1. ScNiGa2(0 1 0) slab (Cmcm, orthorhombic): RPBE adsorption energy of H by RPBE -0.11 eV, adsorption energy of S by RPBE -1.94 eV, adsorption energy of H less that of S by RPBE 1.83 eV